DFT results

HSE06 predicts that iron replacing hafnium in HfSiO$_{4}$ (hafnium silicate) (space group #141) (charge +1, spin 7/2, about C1 symmetry, nucleus: O with 1 Si at 1.69 Å and 1 Fe at 2.12 Å, 2.12 Å from the atom with the most spin) has a l = 1 component of the spin population in the atom's PAW sphere of 0.596 electrons. HSE06 predicts that lanthanum replacing hafnium in polar orthorhombic hafnium oxide (space group #29) (charge +1, spin 1, about C1 symmetry, nucleus: O with 3 Hf at 2.13 to 2.24 Å and 1 O at 2.29 Å, with the most spin) (remark: a lower, rearranged state exists; the defect's images may have set the spin's place; the electron may be partly the host's own) has a l = 1 component of the spin population in the atom's PAW sphere of 0.490 electrons. HSE06 gives a defect pair of gallium replacing aluminum and a vacant aluminum site in α-alumina (space group #167) (charge -2, spin 1/2, about C1 symmetry, nucleus: O with 3 Al at 1.86 to 2.00 Å, with the most spin) a l = 1 component of the spin population in the atom's PAW sphere of 0.648 electrons. HSE06 gives tin replacing zirconium in monoclinic zirconia (charge -1, spin 1/2, about C1 symmetry, nucleus: O with 2 Zr at 2.03 to 2.12 Å and 1 Sn at 2.10 Å, 2.1 Å from the atom with the most spin) (remark: this charge is never the stable one) a l = 1 component of the spin population in the atom's PAW sphere of 0.046 electrons. HSE06 gives iron replacing aluminum in 2H-aluminum nitride (charge +1, spin 2, about C3v symmetry, nucleus: N with 1 Fe at 1.89 Å and 3 Al at 1.95 Å, 1.89 Å from the atom with the most spin) a l = 1 component of the spin population in the atom's PAW sphere of -0.143 electrons. HSE06 predicts that iridium replacing titanium in tetragonal strontium titanate (space group #140) (charge 0, spin 1/2, about C1 symmetry, nucleus: O with 1 Ir at 1.96 Å, 1 Ti at 1.99 Å and 2 Sr at 2.67 Å, 1.96 Å from the atom with the most spin) (remark: some of the distortion may be the host's own) has a l = 1 component of the spin population in the atom's PAW sphere of 0.062 electrons. HSE06 predicts that a defect pair of yttrium replacing zirconium and a vacant oxygen site in ordered Hf$_{0.5}$Zr$_{0.5}$O$_{2}$ (space group #7) (polar orthorhombic phase, Hf and Zr in alternate (001) planes, charge 0, spin 1/2, on the O site with 1 Hf and 2 Zr at a mean 2.11 Å, about C1 symmetry, nucleus: O with 2 Hf at 2.08 to 2.16 Å, 1 Zr at 2.13 Å and 1 Y at 3.00 Å, 4.78 Å from the atom with the most spin) has a l = 1 component of the spin population in the atom's PAW sphere of 0.014 electrons. HSE06 predicts that C on O's site next to Cl on O's site in beta-Ga2O3 (space group C2/m) (charge 0, spin 1/2, on the O site with 3 Ga at a mean 1.91 Å and the O site with 4 Ga at a mean 2.01 Å, about Cs symmetry, nucleus: O with 3 Ga at 1.83 to 1.96 Å, 2.98 Å from the atom with the most spin, mean of 2 alike) (remark: this charge is never the stable one) has a l = 1 component of the spin population in the atom's PAW sphere of 0.030 electrons.